We ran r2SCAN+SOC on BaAuGaGe2 (I-4m2) and found that its atomic volume is 23 Å³/atom. We ran r2SCAN meta-GGA on Sc2InN3 (I4/mmm) and found that its atomic volume is 12 Å³/atom. We ran DFT (PBEsol) on Y2PtTe (R3m) and found that its atomic volume is 26 Å³/atom. We ran PET-OMat-S+D3(BJ) (machine-learned potential) on NdTeF (Cmme) and found that its atomic volume is 22 Å³/atom. When BSiPN4 (R3) is calculated with PBEsol+D3, the atomic volume is 12 Å³/atom. When Ba2O5I (C2) is calculated with r2SCAN+D3(BJ)-ATM, the atomic volume is 21 Å³/atom. We ran r2SCAN+D3(BJ) on K4ZnBiSb (R3m) and found that its atomic volume is 43 Å³/atom. When CaLa2Zn3 (P4/mmm) is calculated with HISS, the atomic volume is 27 Å³/atom. We ran r2SCAN+D3(BJ) on SrMg3S4 (P4/mmm) and found that its atomic volume is 20 Å³/atom. When CdIn2SnO6 (R-3) is calculated with PET-MAD-S 1.6 (machine-learned potential), the atomic volume is 13 Å³/atom. We ran DFT-LDA on CaMg5Sb4 (P-3m1) and found that its atomic volume is 26 Å³/atom. We ran DFT (PBEsol) on YZn2Ge (Amm2) and found that its atomic volume is 18 Å³/atom. We ran r2SCAN+rVV10 on Sn2PtSSe5 (P3m1) (at 2 GPa) and found that its atomic volume is 23 Å³/atom. When Cd3ZnS3Te (Pm) (+0.5% biaxial strain in the (010) plane) is calculated with DFT (PBEsol), the atomic volume is 26 Å³/atom. When NaBrCl2 (R-3m) is calculated with vdW-DF-cx, the atomic volume is 26 Å³/atom. We ran Stillinger-Weber (force field) on Hg3S2Se (Pmn21) and found that its atomic volume is 26 Å³/atom.